compound & system & method & remark & diffusivity activation energy (E_a) [eV] \\
\hline
an extra Cl atom in amorphous Ti37Al27C36 & mean over cells, without zero-point energy & RPBE on rescaled r²SCAN geometries & not checked against measurements; a site's energy may be too low, if the glass itself settled; a most stable site has a host atom moved to another place, and a lower one may have been missed; for H in metallic glasses such barriers are mostly above the measured ones; a learned potential made the glass & 2.23 \\
an extra F atom in amorphous MoN & mean over cells, without zero-point energy & DFT (r2SCAN) & not checked against measurements; a most stable site has a host atom moved to another place, and a lower one may have been missed; for H in metallic glasses such barriers are mostly above the measured ones; a learned potential made the glass & 2.63 \\
single O atom inserted into amorphous MoN & in one cell, at the highest saddle of the easiest endless path, with nearby atoms Mo 1.99, Mo 2.11, Mo 2.12, Mo 2.17 Å away, without zero-point energy & PBEsol on rescaled r²SCAN geometries & not checked against measurements; a most stable site has a host atom moved to another place, and a lower one may have been missed; an unconverged hop may be higher; for H in metallic glasses such barriers are mostly above the measured ones; a learned potential made the glass & 2.42 \\
an extra Cl atom in amorphous Ti35Si22N43 & in one cell, at the highest saddle of the easiest endless path, with nearby atoms Ti 2.37, Ti 2.38, N 2.42, N 2.42, Ti 2.44, N 2.49, Ti 2.55 Å away, without zero-point energy & PBEsol on rescaled r²SCAN geometries & not checked against measurements; a most stable site has a host atom moved to another place, and a lower one may have been missed; for H in metallic glasses such barriers are mostly above the measured ones; a learned potential made the glass & 3.27 \\